Simulation summary

At the HSE06 hybrid DFT level, BaCs2Sn2Te4 [No. 12] shows a volume of 43 Å³/atom.

According to MACE-MPA-0+D3(BJ) (machine-learned potential), ZrHf2GeO8 [Cm] has a volume of 13 Å³/atom.